DFT results

Sr2NbSnO6 (I4/m, #87) by r2SCAN meta-GGA → formation energy -2.75 eV per atom
Cu2F3 (R-3c) by GGA-PBEsol → calculated bandgap 0.00 eV
LaBiRu2O6 (R32, #155), at 7.5 GPa by CHGNet 0.3.0 (machine-learned potential) → mean atomic volume 12.1 Å^3/atom
CsAu (Pm-3m), on the lattice of RbAu by GGA-PBEsol → calculated bandgap 0.62 eV; vs expt.: unstrained CsAu (CsCl type, Pm-3m): optical gap = 2.6 eV (298 K)
GeBi2Sb2Te7 (P-3m1, #164), +3% uniaxial strain along [11-20] by r2SCAN meta-GGA → calculated direct gap E_g,dir 0.246 eV
ordered Hf0.5Ti0.5O2 (I-4m2, #119) by SevenNet-l3i5 (machine-learned potential) → lowest zone-center optical phonon frequency (negative if imaginary) -125.6 cm-1
NaSmNi4Si2 (P-6m2, #187) by GGA-PBEsol → mean atomic volume 16.6 Å^3/atom
Zn3Sb2P4 (P-43m, #215) by MACE-MPA-0 (machine-learned potential) → lowest zone-center optical phonon frequency (negative if imaginary) 54.57 cm-1
tantalum disilicide (I4/mmm, #139) by optB88-vdW → density of states within about 0.2 eV of the Fermi energy 0.291 states/eV per atom, average electron speed at the Fermi level 7.490 10⁵ m/s
ScGa3Al2As6 (P3m1, #156) by GGA-PBE → electron effective mass 0.08 mₑ
Cs2Ni3ZrF12 (R-3m, #166) by PBE+U → highest spin moment of any atom 1.840 μ_B
hexagonal close-packed titanium by MS2 → density of states within about 0.2 eV of the Fermi energy 0.902 states/eV per atom, average electron speed at the Fermi level 3.163 10⁵ m/s